Calculated properties

Tl₉Sb₂AsS₉ [P3m1], under biaxial strain of +3% in the (11-20) plane, other dimensions fixed
functional: PET-OMAD-S (machine-learned potential)
E_strain: 6.480 meV atom⁻¹
mean in-plane stress σ_∥ (positive = tensile): 1.172 GPa

TaFeO₂Se₂ [P2/m], uniaxial strain ∥ [001]: -0.75%
functional: PBEsol
atomic volume: 15.6 Å³ per atom

InSb3Se4Te2, sheet
functional: HSE06@PBE
theoretical direct gap E_g,dir: 1.286 eV

Nb₂Zr₃HfN₆ [P3m1], (0001) in-plane biaxial strain of -1%
functional: PBEsol
lattice constant a: 3.147 Å
lattice parameter c: 15.61 Å
calculated density: 8.956 g/cm3
⟨d_NN⟩: 2.225 Å
minimum distance from Hf to its nearest neighbors: 2.222 Å
maximum first-shell Hf–neighbour separation r_max: 2.224 Å